Calculated properties

At the DFT-PBEsol level, a (001)-oriented La2Sb surface (No. 129) (9.0 Å thick film) shows an E_vac − EF of 2.2 eV.
At the DFT-r2SCAN level, a (100)-oriented Sc4Ge2O surface (No. 139) (10.3 Å thick film) shows an E_vac − EF of 3.3 eV.
According to DFT-PBEsol, a (11-20)-oriented Al4NiRh2 surface (No. 166) (10.3 Å thick film) has an E_vac − EF of 4.8 eV.
At the DFT-PBEsol level, the (111) surface of Hf2Co6B (Fm-3m) (17.2 Å film) shows an E_vac − EF of 4.9 eV.
According to HISS, a (101)-oriented In5ZnMg4 surface (No. 123) (12.6 Å thick film) has an E_vac − EF of 3.8 eV.
At the DFT-HSE06 level, a (110)-oriented PdRuAs surface (No. 216) (10.1 Å thick film) shows an E_vac − EF of 4.7 eV.
At the optB88-vdW level, a (11-20)-oriented YSr2S3 surface (No. 164) (8.1 Å thick film) shows an E_vac − EF of 2.6 eV.
At the vdW-DF-cx level, a (100)-oriented CoIrTiGe surface (No. 119) (5.8 Å thick film) shows an E_vac − EF of 4.0 eV.
According to DFT-PBEsol, a (110)-oriented Pd8W surface (No. 139) (11.6 Å thick film) has an E_vac − EF of 4.9 eV.
At the DFT-HSE06 level, the (101) surface of Hf5Rh4Zn (P4/mmm) (12.9 Å film) shows an E_vac − EF of 4.1 eV.
At the DFT-HSE06 level, a (10-10)-oriented ZnCuHf surface (No. 189) (17.5 Å thick film) shows an E_vac − EF of 3.9 eV.
At the DFT-PBEsol level, a (010)-oriented AlGa2AsTe3 surface (No. 8) (6.1 Å thick film) (remark: doubtful) shows an E_vac − EF of 4.6 eV.
According to r2SCAN+SOC, a (010)-oriented SnAg5 surface (No. 12) (8.8 Å thick film) (remark: doubtful) has an E_vac − EF of 3.9 eV.
At the DFT-PBEsol level, the (100) surface of LaNiBN (P4/nmm) (7.4 Å film) shows an E_vac − EF of 3.0 eV.
At the optB86b-vdW level, the (100) surface of Al2BP2As (I-4m2) (9.1 Å film) shows an E_vac − EF of 5.1 eV.
According to MS0, a (001)-oriented RhIr surface (No. 59) (10.8 Å thick film) has an E_vac − EF of 4.4 eV.